Calculated properties

| crystal | space group | system | method | Mn–P nearest-neighbour bond length for charge +1 [angstrom] | Mn displacement from the ideal lattice site, charge state +1 [angstrom] | Mn–P nearest-neighbour bond length for charge 0 [angstrom] | Mn displacement from the ideal lattice site, charge state 0 [angstrom] | Mn–P nearest-neighbour bond length for charge -1 [angstrom] | Mn displacement from the ideal lattice site, charge state -1 [angstrom] |
|---|---|---|---|---|---|---|---|---|---|
| Ga3AlP4 | No. 215 | manganese dopant on an aluminum site (MnAl), alloy with ordered site occupancies | HSE06 | 2.37 | 0.04 | 2.39 | 0.00 | 2.42 | 0.00 |